gaseous Hf(OMe)4(NCMe), name: (acetonitrile)tetramethoxohafnium by ωB97M-V//ωB97X-D3(BJ) → C 2p character of the added electron's orbital in the geometry-optimised anion 35 %, N 2p character of the added electron's orbital in the geometry-optimised anion 33 %, C 2s character of the added electron's orbital in the geometry-optimised anion 12 %, Hf 5d character of the added electron's orbital in the geometry-optimised anion 5 %, H 1s character of the added electron's orbital in the geometry-optimised anion 5 %, share of the attached electron's orbital in the relaxed anion not accounted for by the isolated atoms' occupied shells 8 %
gaseous C2H5, name: ethyl radical by ωB97M-V//ωB97X-D3(BJ) (remark: more diffuse functions might bind the anion more; the ion is at best metastable) → C 2p character of the added electron's orbital in the geometry-optimised anion 81 %, H 1s character of the added electron's orbital in the geometry-optimised anion 8 %, C 2s character of the added electron's orbital in the geometry-optimised anion 8 %, root-mean-square (RMS) radius of the orbital occupied by the extra electron in the geometry-optimized anion 1.6 angstrom
gaseous RuCpMe(CO)2, name: dicarbonyl(cyclopentadienyl)(methyl)ruthenium by ωB97M-V//ωB97X-D3(BJ) → C 2p character of the added electron's orbital in the geometry-optimised anion 44 %, Ru 4d character of the added electron's orbital in the geometry-optimised anion 26 %, O 2p character of the added electron's orbital in the geometry-optimised anion 15 %, C 2s character of the added electron's orbital in the geometry-optimised anion 9 %, share of the attached electron's orbital in the relaxed anion not accounted for by the isolated atoms' occupied shells 5 %, root-mean-square (RMS) radius of the orbital occupied by the extra electron in the geometry-optimized anion 2.1 angstrom
gaseous Zn(acac)2, name: bis(acetylacetonato)zinc by ωB97M-V//ωB97X-D3(BJ) → C 2p character of the added electron's orbital in the geometry-optimised anion 62 %, O 2p character of the added electron's orbital in the geometry-optimised anion 23 %, H 1s character of the added electron's orbital in the geometry-optimised anion 9 %, share of the attached electron's orbital in the relaxed anion not accounted for by the isolated atoms' occupied shells 6 %, root-mean-square (RMS) radius of the orbital occupied by the extra electron in the geometry-optimized anion 2.1 angstrom
gaseous Ni(CO)2(PH3), name: dicarbonyl(phosphine)nickel by ωB97M-V//ωB97X-D3(BJ) → C 2p character of the added electron's orbital in the geometry-optimised anion 51 %, O 2p character of the added electron's orbital in the geometry-optimised anion 18 %, P 3p character of the added electron's orbital in the geometry-optimised anion 8 %, H 1s character of the added electron's orbital in the geometry-optimised anion 7 %, share of the attached electron's orbital in the relaxed anion not accounted for by the isolated atoms' occupied shells 16 %, root-mean-square (RMS) radius of the orbital occupied by the extra electron in the geometry-optimized anion 2.4 angstrom
gaseous AuMe2, name: dimethylgold by ωB97M-V//ωB97X-D3(BJ) → C 2p character of the added electron's orbital in the geometry-optimised anion 63 %, Au 6s character of the added electron's orbital in the geometry-optimised anion 16 %, Au 5d character of the added electron's orbital in the geometry-optimised anion 12 %, C 2s character of the added electron's orbital in the geometry-optimised anion 6 %, root-mean-square (RMS) radius of the orbital occupied by the extra electron in the geometry-optimized anion 1.9 angstrom
gaseous c-C5HF7, name: 1,3,3,4,4,5,5-heptafluorocyclopentene by ωB97M-V//ωB97X-D3(BJ) → C 2p character of the added electron's orbital in the geometry-optimised anion 77 %, F 2p character of the added electron's orbital in the geometry-optimised anion 11 %, C 2s character of the added electron's orbital in the geometry-optimised anion 6 %, root-mean-square (RMS) radius of the orbital occupied by the extra electron in the geometry-optimized anion 1.7 angstrom
gaseous GeCl2(C2H4), name: dichloro(ethylene)germanium by ωB97M-V//ωB97X-D3(BJ) → C 2p character of the added electron's orbital in the geometry-optimised anion 71 %, Ge 4p character of the added electron's orbital in the geometry-optimised anion 17 %, H 1s character of the added electron's orbital in the geometry-optimised anion 4 %, root-mean-square (RMS) radius of the orbital occupied by the extra electron in the geometry-optimized anion 2.0 angstrom
gaseous AgCl(CO), name: carbonylchlorosilver by ωB97M-V//ωB97X-D3(BJ) → C 2p character of the added electron's orbital in the geometry-optimised anion 55 %, O 2p character of the added electron's orbital in the geometry-optimised anion 22 %, Ag 5s character of the added electron's orbital in the geometry-optimised anion 12 %, share of the attached electron's orbital in the relaxed anion not accounted for by the isolated atoms' occupied shells 6 %, root-mean-square (RMS) radius of the orbital occupied by the extra electron in the geometry-optimized anion 1.9 angstrom
gaseous GaBr3(C2H4), name: tribromo(ethylene)gallium by ωB97M-V//ωB97X-D3(BJ) → C 2p character of the added electron's orbital in the geometry-optimised anion 78 %, Br 4p character of the added electron's orbital in the geometry-optimised anion 8 %, Ga 4s character of the added electron's orbital in the geometry-optimised anion 5 %, root-mean-square (RMS) radius of the orbital occupied by the extra electron in the geometry-optimized anion 1.9 angstrom
gaseous CH2NHMe, name: methylaminomethyl radical by ωB97M-V//ωB97X-D3(BJ) (remark: more diffuse functions might bind the anion more; the ion is at best metastable) → C 2p character of the added electron's orbital in the geometry-optimised anion 66 %, N 2p character of the added electron's orbital in the geometry-optimised anion 15 %, C 2s character of the added electron's orbital in the geometry-optimised anion 9 %, share of the attached electron's orbital in the relaxed anion not accounted for by the isolated atoms' occupied shells 7 %, root-mean-square (RMS) radius of the orbital occupied by the extra electron in the geometry-optimized anion 1.8 angstrom
gaseous CFBr, name: bromofluoromethylene by ωB97M-V//ωB97X-D3(BJ) → C 2p character of the added electron's orbital in the geometry-optimised anion 80 %, F 2p character of the added electron's orbital in the geometry-optimised anion 10 %, Br 4p character of the added electron's orbital in the geometry-optimised anion 7 %, root-mean-square (RMS) radius of the orbital occupied by the extra electron in the geometry-optimized anion 1.4 angstrom
gaseous COF2, name: carbonyl fluoride by ωB97M-V//ωB97X-D3(BJ) → C 2p character of the added electron's orbital in the geometry-optimised anion 27 %, O 2p character of the added electron's orbital in the geometry-optimised anion 25 %, C 2s character of the added electron's orbital in the geometry-optimised anion 21 %, F 2p character of the added electron's orbital in the geometry-optimised anion 16 %, share of the attached electron's orbital in the relaxed anion not accounted for by the isolated atoms' occupied shells 10 %, root-mean-square (RMS) radius of the orbital occupied by the extra electron in the geometry-optimized anion 1.5 angstrom
gaseous PhCOOH, name: benzoic acid by ωB97M-V//ωB97X-D3(BJ) → C 2p character of the added electron's orbital in the geometry-optimised anion 80 %, O 2p character of the added electron's orbital in the geometry-optimised anion 15 %, share of the attached electron's orbital in the relaxed anion not accounted for by the isolated atoms' occupied shells 5 %, root-mean-square (RMS) radius of the orbital occupied by the extra electron in the geometry-optimized anion 2.4 angstrom
gaseous B(allyl)Me2, name: (allyl)dimethylborane by ωB97M-V//ωB97X-D3(BJ) (remark: the ion is at best metastable) → C 2p character of the added electron's orbital in the geometry-optimised anion 81 %, H 1s character of the added electron's orbital in the geometry-optimised anion 8 %, B 2p character of the added electron's orbital in the geometry-optimised anion 4 %, root-mean-square (RMS) radius of the orbital occupied by the extra electron in the geometry-optimized anion 1.8 angstrom
gaseous IrCp(cod), name: (1,5-cyclooctadiene)(cyclopentadienyl)iridium by ωB97M-V//ωB97X-D3(BJ) (remark: the ion is at best metastable) → C 2p character of the added electron's orbital in the geometry-optimised anion 43 %, Ir 5d character of the added electron's orbital in the geometry-optimised anion 39 %, Ir 6s character of the added electron's orbital in the geometry-optimised anion 7 %, C 2s character of the added electron's orbital in the geometry-optimised anion 4 %, share of the attached electron's orbital in the relaxed anion not accounted for by the isolated atoms' occupied shells 6 %, root-mean-square (RMS) radius of the orbital occupied by the extra electron in the geometry-optimized anion 2.2 angstrom
gaseous EtCp, name: ethylcyclopentadienyl radical by ωB97M-V//ωB97X-D3(BJ) → C 2p character of the added electron's orbital in the geometry-optimised anion 97 %, root-mean-square (RMS) radius of the orbital occupied by the extra electron in the geometry-optimized anion 1.9 angstrom
gaseous Ir(MeCp)(cod), name: (1,5-cyclooctadiene)(methylcyclopentadienyl)iridium by ωB97M-V//ωB97X-D3(BJ) (remark: the ion is at best metastable) → C 2p character of the added electron's orbital in the geometry-optimised anion 42 %, Ir 5d character of the added electron's orbital in the geometry-optimised anion 38 %, Ir 6s character of the added electron's orbital in the geometry-optimised anion 6 %, share of the attached electron's orbital in the relaxed anion not accounted for by the isolated atoms' occupied shells 6 %, root-mean-square (RMS) radius of the orbital occupied by the extra electron in the geometry-optimized anion 2.2 angstrom
gaseous Ir(acac)(CO)2, name: (acetylacetonato)dicarbonyliridium by ωB97M-V//ωB97X-D3(BJ) → C 2p character of the added electron's orbital in the geometry-optimised anion 62 %, O 2p character of the added electron's orbital in the geometry-optimised anion 23 %, H 1s character of the added electron's orbital in the geometry-optimised anion 9 %, share of the attached electron's orbital in the relaxed anion not accounted for by the isolated atoms' occupied shells 5 %, root-mean-square (RMS) radius of the orbital occupied by the extra electron in the geometry-optimized anion 2.1 angstrom
gaseous SiCl3(acac), name: (acetylacetonato)trichlorosilane by ωB97M-V//ωB97X-D3(BJ) → C 2p character of the added electron's orbital in the geometry-optimised anion 69 %, O 2p character of the added electron's orbital in the geometry-optimised anion 18 %, H 1s character of the added electron's orbital in the geometry-optimised anion 9 %, root-mean-square (RMS) radius of the orbital occupied by the extra electron in the geometry-optimized anion 2.0 angstrom
gaseous Rh(allyl)(CO)2, name: (allyl)dicarbonylrhodium by ωB97M-V//ωB97X-D3(BJ) → C 2p character of the added electron's orbital in the geometry-optimised anion 57 %, Rh 4d character of the added electron's orbital in the geometry-optimised anion 14 %, O 2p character of the added electron's orbital in the geometry-optimised anion 13 %, C 2s character of the added electron's orbital in the geometry-optimised anion 5 %, share of the attached electron's orbital in the relaxed anion not accounted for by the isolated atoms' occupied shells 10 %, root-mean-square (RMS) radius of the orbital occupied by the extra electron in the geometry-optimized anion 2.3 angstrom